Computed values

Crystal; Functional; Remark; Br–H distance in the product (broken bond) [Å]; Residual Br···H Mayer bond order in the product after cleavage of that bond; Product Pt-Br bond length (bond formed by the reaction) [Å]; Mayer bond order of the new Pt-Br bond in the product; Product Pt-H bond length (bond formed by the reaction) [Å]; Mayer bond order of the new Pt-H bond in the product
gas-phase oxidative addition of HBr to Pt(CH3)2(CO) to form PtH(CH3)2Br(CO); ωB97X-D3(BJ); a species has a lower, rearranged form; 3.80; 0.06; 2.47; 0.71; 1.53; 0.82